C(110):H diamond, reaction SiH3(g) + H* → SiH4(g) (abstraction by a radical) at a surface C atom, 1.07 nm² surface cell
functional: transition-state theory on rev-vdW-DF2//r²SCAN+rVV10
remark: r2SCAN+rVV10 missed its lab check on barriers
log₁₀ of the rate of crossing the barrier from the gas, per free site, in s⁻¹, at p = 1 Torr and T = 700 °C: 3.3
log₁₀ of the rate of crossing the barrier from the gas, per free site, in s⁻¹, at p = 1 Torr and T = 900 °C: 3.6
log₁₀ of the rate of crossing the barrier from the gas, per free site, in s⁻¹, at p = 1 Torr and T = 1100 °C: 3.8